Computed values

With LAK, we obtain for In3Ga2BAs6 (P3m1, no. 156) (remark: doubtful: it includes the strain energy of another functional's geometry) a formation energy of -0.19 eV/atom.
Calculations on BaAl2B2O7 (Cmcm, no. 63) with SevenNet-l3i5 (machine-learned potential) yield a lowest optical phonon at the zone centre (negative if imaginary) of 71.76 cm⁻¹.
With SevenNet-l3i5 (machine-learned potential), we obtain for CuZnS2O8 (C2/m, no. 12) ((001) plane strained biaxially by +2.25%, remaining dimensions unchanged) an energy relative to the unstrained cell of 5.850 meV/atom and a mean in-plane stress, positive in tension of 3.336 GPa.
With MACE-MPA-0 (machine-learned potential), we obtain for KLiMnCl6 (P312) a bulk modulus of 11 GPa.
With r²SCAN+rVV10, we obtain for HgMg4Te5 (R3m) (remark: doubtful: it includes the strain energy of another functional's geometry) a formation energy of -0.85 eV/atom.
Calculations on Ba2HfBiO6 (P-1, no. 2) with SG4 yield a density of states within about 0.2 eV of the Fermi level of 0.242 states/eV per atom.
Calculations on BeZnPb2As4 (I-42m, no. 121) with MACE-MPA-0 (machine-learned potential) yield an elastic constant C44 of 24.49 GPa, a Poisson's ratio (Hill average) of 0.350, a longitudinal speed of sound in a polycrystal of 3.638 km/s, a transverse speed of sound in a polycrystal of 1.745 km/s and an elastic Debye temperature of 198.6 K.
Calculations on Ba2CuInO3S (P4/nmm) with M06-SX yield a computed band gap of 2.08 eV.